{"formula": "an adlayer of SiH on Pt(111)", "case": "1.29 nm² cell", "xc": "r²SCAN+rVV10//rev-vdW-DF2", "E_f per adsorbate at 0.8 nm⁻² (average, referenced to SiH4(g) and H2(g)) [eV]": -2.57, "E_f per adsorbate at 2.3 nm⁻² (average, referenced to SiH4(g) and H2(g)) [eV]": -2.45, "E_f per adsorbate at 4.7 nm⁻² (average, referenced to SiH4(g) and H2(g)) [eV]": -2.48, "E_f per adsorbate at 5.4 nm⁻² (average, referenced to SiH4(g) and H2(g)) [eV]": -2.40}
{"formula": "P adatom overlayer on Co/Si-terminated CoSi2(110)", "case": "simulation cell of 1.21 nm² in the surface plane", "xc": "optB88-vdW//rev-vdW-DF2", "remark": "not checked against measurements; at best metastable in rev-vdW-DF2; lies above a mixture of thinner and denser layers in rev-vdW-DF2", "E_f per adsorbate at 15.7 nm⁻² (average, referenced to PH3(g) and H2(g)) [eV]": -0.40}
{"formula": "CHC overlayer on Ru(0001)", "case": "simulation cell of 1.02 nm² in the surface plane", "xc": "rev-vdW-DF2", "remark": "at best metastable in rev-vdW-DF2; a forced packing, past saturation", "E_f per adsorbate at 10.8 nm⁻² (average, referenced to CH4(g) and H2(g)) [eV]": 3.44}
{"formula": "adsorbate layer of NH2 on Al3Ta(110) with Al termination", "case": "simulation cell of 1.4 nm² in the surface plane", "xc": "r²SCAN+rVV10//rev-vdW-DF2", "remark": "not checked against measurements", "E_f per adsorbate at 0.7 nm⁻² (average, referenced to NH3(g) and H2(g)) [eV]": -1.26, "E_f per adsorbate at 2.9 nm⁻² (average, referenced to NH3(g) and H2(g)) [eV]": -1.15, "E_f per adsorbate at 4.3 nm⁻² (average, referenced to NH3(g) and H2(g)) [eV]": -1.08, "E_f per adsorbate at 5.7 nm⁻² (average, referenced to NH3(g) and H2(g)) [eV]": -0.99, "E_f per adsorbate at 7.2 nm⁻² (average, referenced to NH3(g) and H2(g)) [eV]": -0.92}
{"formula": "I-covered tetragonal MoSi2(112) surface with Si termination (atomic I adlayer)", "case": "simulation cell of 1.24 nm² in the surface plane", "xc": "RPBE//rev-vdW-DF2", "remark": "not checked against measurements", "adlayer formation energy per adsorbate at 0.8/nm², with gas-phase I2 as the reference state [eV]": -1.32, "adlayer formation energy per adsorbate at 1.6/nm², with gas-phase I2 as the reference state [eV]": -1.30, "adlayer formation energy per adsorbate at 3.2/nm², with gas-phase I2 as the reference state [eV]": -1.21, "adlayer formation energy per adsorbate at 4.8/nm², with gas-phase I2 as the reference state [eV]": -1.12}
{"formula": "NH2 overlayer on Rh(211)", "case": "simulation cell of 1.07 nm² in the surface plane", "xc": "r²SCAN+rVV10//rev-vdW-DF2", "remark": "the surface itself rearranges; the slab's lower magnetic state isn't used", "E_f per adsorbate at 15.0 nm⁻² (average, referenced to NH3(g) and H2(g)) [eV]": 0.04}
{"formula": "an adlayer of atomic F on Al-terminated Al3Ti(110)", "case": "1.4 nm² cell", "xc": "r²SCAN+rVV10//rev-vdW-DF2", "remark": "not checked against measurements; the surface itself rearranges; may be far too high, as forms that rebuild the surface were set aside", "adlayer formation energy per adsorbate at 15.0/nm², with gas-phase F2 as the reference state [eV]": -4.67, "adlayer formation energy per adsorbate at 18.6/nm², with gas-phase F2 as the reference state [eV]": -4.62}
{"formula": "adsorbate layer of NH on TaSi2(10-12) with Si termination", "case": "simulation cell of 1.53 nm² in the surface plane", "xc": "optB88-vdW//rev-vdW-DF2", "remark": "not checked against measurements; the surface itself rearranges", "E_f per adsorbate at 2.0 nm⁻² (average, referenced to NH3(g) and H2(g)) [eV]": -1.13, "E_f per adsorbate at 3.9 nm⁻² (average, referenced to NH3(g) and H2(g)) [eV]": -0.99, "E_f per adsorbate at 5.9 nm⁻² (average, referenced to NH3(g) and H2(g)) [eV]": -0.90, "E_f per adsorbate at 9.8 nm⁻² (average, referenced to NH3(g) and H2(g)) [eV]": -0.74, "E_f per adsorbate at 11.8 nm⁻² (average, referenced to NH3(g) and H2(g)) [eV]": -0.71, "E_f per adsorbate at 13.8 nm⁻² (average, referenced to NH3(g) and H2(g)) [eV]": -0.62}